{"compound": "HfGe4SiN8", "space_group": "R3m", "system": "neutral N vacancy (next to 1 Si), calculated in a cell of 28 atoms", "method": "optB88-vdW", "theoretical widest gap near the Fermi level [eV]": 0.250, "theoretical gap between filled and empty levels [eV]": 0.000}
{"compound": "potassium indium phosphide KInP", "space_group": "C2/m", "system": "Ba substituting for K, 1 in every 12 substituted", "method": "PBEsol", "theoretical widest gap near the Fermi level [eV]": 0.528, "theoretical gap between filled and empty levels [eV]": 0.000}
{"compound": "Zn2ScSbO6", "space_group": "R3", "method": "HSE06", "theoretical widest gap near the Fermi level [eV]": 4.519, "theoretical gap between filled and empty levels [eV]": 4.519}
{"compound": "cesium rhenium oxide Cs3ReO5", "space_group": "Cmcm", "system": "S substituting for O (site 3 of 3), 1 in every 20 substituted", "method": "HSE06", "theoretical widest gap near the Fermi level [eV]": 3.186, "theoretical gap between filled and empty levels [eV]": 3.186}